Simulation summary

According to PBEsol on rescaled r2SCAN geometries, (111) cleavage through a layer of substitutional Pd on Co sites in cobalt silicide (CoSi2) in Fm-3m (fluorite (C1) structure, 2.05 Pd atoms/nm², i.e. 1 per 4 primitive cells of the cleavage plane, no net charge in the cell, fracture between atomic planes separated by 1.53 Å, both surfaces terminated by Si) (remark: not checked against measurements) has a rigid ΔW_sep per Pd atom (doped minus pure crystal) of -0.58 eV, a rigid-block cohesive strength estimated at the separation of maximum traction in r2SCAN of 27.6 GPa and a relative change in cohesive strength vs. the pure crystal (estimated at the r2SCAN peak-stress separation) of -5.3 %.